According to HSE, AuY2Zn [P4/mmm] has a volume of 23.1 Å³/atom. At the MACE-MPA-0 (machine-learned potential) level, CNi3 [R-3c] (+1% uniaxial strain along [11-20]) shows a volume of 9.8 Å³/atom. At the HSE12s level, BaIn2Mg2 [I4/mmm] (on the lattice of BaMg2Au2) shows a computed band gap of 0.00 eV. According to GGA-PBEsol, rock salt BaTe (at 2 GPa) has a lattice constant a of 6.827 Å, a density of 5.531 g/cm³, a mean distance to the nearest neighbour of 3.413 Å, a shortest distance from Ba to its first shell of neighbours of 3.413 Å, a longest distance from Ba to its first shell of neighbours of 3.413 Å and a change in volume of -5.376 %. Measurements on BaTe (Fm-3m) at ambient pressure find a density of 5.13 g/cm³ (298 K). Measurements on BaTe (NaCl type, Fm-3m) at ambient pressure find a = 6.986 Å. According to GGA-PBEsol, L12 Rh3Ti has a density of states within about 0.2 eV of the Fermi level of 0.931 states/eV per atom, a mean Fermi velocity of 4.037 10⁵ m/s, a Drude plasma energy (mean over directions) of 6.154 eV and a resistivity times mean free path, ρλ (mean over directions) of 6.856 10⁻¹⁶ Ω m². At the LDA level, CdN2Si [I-42d] (-1.2% biaxial strain in the (001) plane) shows a computed smallest direct gap of 2.504 eV. At the LDA+SOC level, Cu3Sn [P63/mmc] (-1.5% biaxial strain in the (11-20) plane) shows a density of states within about 0.2 eV of the Fermi level of 0.279 states/eV per atom. According to GGA-PBEsol, CdPbO3 [R-3] has a shear modulus (Hill average) of 37.92 GPa, a Young's modulus (Hill average) of 103.3 GPa, an elastic constant C11 of 217.2 GPa, an elastic constant C12 of 126.5 GPa, an elastic constant C13 of 85.98 GPa and an elastic constant C33 of 139.8 GPa. According to LDA, Br2Cl2K2O2Os [Fmmm] (remark: doubtful: the cell and its end members may not have kept one structure) has an energy of mixing from K2OsO2Cl4 and K2OsO2Br4 in the I4/mmm structure of 0.540 meV/atom. At the r²SCAN+rVV10 level, BCoLaN [P4/nmm] shows a density of states within about 0.2 eV of the Fermi level of 0.215 states/eV per atom. According to M06-SX, AlInSb2 [P-4m2] (at 1 GPa) has a computed band gap of 1.47 eV. According to GAM, BiCa2IO6 [R3] (remark: without LO-TO splitting) has a highest zone-center phonon of 657 cm-1.